Computed values

At the DFT (r2SCAN) level, InGa3P2Sb2 [R3m] shows a volume of 26 Å³/atom.
According to DFT (LDA), Hg3CdS2Te2 [P4/mmm] has a volume of 24 Å³/atom.
According to LAK, SrAl2SnO6 [I-42m] has an electron effective mass of 0.39 m_e.
At the DFT-PBE level, In2AlNAs2 [I-4m2] shows a formation energy of -0.1 eV/atom.